Computed values

r2SCAN gives NaSr3Be3B3O9F4 (R3m) an elastic stiffness C11 of 134 GPa, an elastic stiffness C12 of 64.7 GPa, an elastic stiffness C13 of 53.5 GPa, an elastic stiffness C33 of 132 GPa, an elastic stiffness C44 of 30.8 GPa and an elastic stiffness C14 of 13.6 GPa.